Simulation summary

| Crystal | Symmetry | Functional | Result | expt. |
|---|---|---|---|---|
| Mg₂TaN₃ | Cmc2₁ | r2SCAN | theoretical smallest direct gap 3.56 eV | - |
| CuMg₂AlSe₄ | I4̄2m | HSE06 | theoretical smallest direct gap 2.76 eV | - |
| InSbS3 | Cmc21 | r²SCAN+rVV10 | theoretical smallest direct gap 1.39 eV | - |
| LiAgI₂ | I4̄2d | HSE06 | theoretical smallest direct gap 3.73 eV; theoretical SOC-corrected band gap 3.45 eV | - |
| Ca₆HfO₈ | Fm3̄m | r²SCAN0 | theoretical smallest direct gap 6.98 eV; density 4.24 g/cm3; decomposition energy (negative if stable) 13 meV atom⁻¹ | - |
| LaVN₃ | P1 | HSE06 | theoretical smallest direct gap 2.02 eV; theoretical SOC-corrected band gap 1.61 eV | - |
| Mg₂WO₅ | Cmcm | HSE06 | theoretical smallest direct gap 4.37 eV; theoretical SOC-corrected band gap 3.98 eV; density 5.42 g/cm3; decomposition energy (negative if stable) 55 meV atom⁻¹ | Mg2WO5 (monoclinic): density 5.6 g/cm³ |
| HfSi₂O₆ | C2/c | HSE06 | theoretical smallest direct gap 6.45 eV; theoretical SOC-corrected band gap 6.37 eV | - |
| Y2ZrO5 | Pnma | HSE06 | theoretical smallest direct gap 4.70 eV; theoretical SOC-corrected band gap 4.69 eV | - |
| CdAlSbTe | R3m | HSE06 | theoretical smallest direct gap 1.70 eV | - |
| Cd4ZnS5 | R3m | HSE06 | theoretical smallest direct gap 2.20 eV; theoretical SOC-corrected band gap 2.18 eV | - |
| Zn₃TeSe₂ | Cc | HSE06 | theoretical smallest direct gap 2.27 eV | - |
| MgInPSe | R3m | HSE06 | theoretical smallest direct gap 1.96 eV; theoretical SOC-corrected band gap 1.91 eV | - |
| K2AuAsS4 | P21/m | HSE06 | theoretical smallest direct gap 1.78 eV; theoretical SOC-corrected band gap 1.73 eV | - |
| KZn4P3 | R-3m | HSE06 | theoretical smallest direct gap 1.44 eV | - |
| ZnBe₂Te₃ | Cc | HSE06 | theoretical smallest direct gap 3.11 eV; theoretical SOC-corrected band gap 2.44 eV; density 5.29 g/cm3; decomposition energy (negative if stable) 14 meV atom⁻¹ | - |